DFT results

Zr₄In₂AlGa (Cmmm, orthorhombic) (-1% biaxial strain in the (001) plane) was studied in r2SCAN-L (remark: doubtful: the average over energy may be far from the value at the Fermi level itself, and can even change the other way), where its DOS within ~0.4 eV of E_F equals 0.648 states/eV per atom.
Within HSE06, Ba₂TlNbO₆ (C2/m, monoclinic) is found to have a calculated min. direct gap of 3.870 eV and a total-energy difference E − E_I4/m of 0.030 meV atom⁻¹.